Simulation summary

Calculations on Mn2ZnGa (I4/mmm, #139) with DFT (r2SCAN) yield a magnitude of the spin polarization at the Fermi level of 20 % and an energy by which FM order is favored over the best competing order of 12 meV per magnetic atom.

With DFT (r2SCAN), we obtain for EuPdH3 (Pm-3m) a magnitude of the spin polarization at the Fermi level of 52 %.